Computed values

| formula | symmetry | system | method | remark | isotropic ¹⁸³W hyperfine coupling a [MHz] |
|---|---|---|---|---|---|
| indium gallium zinc oxide (InGaZnO4) | P2/m, #10 | W-for-Ga substitution, Ga and Zn ordered in rows, charge +1, spin 1, about Cs symmetry, nucleus: W with 5 O at 1.88 to 2.14 Å, part of the defect and with the most spin | PBEsol on HSE06 geometries | transition-metal guests' couplings missed their lab check; much of the isotropic part may be the PAW potential's error; the PAW potential made test molecules' isotropic parts too large; the orbital term is left out, and may be large; the isotropic part lacks core polarization | -60.8 |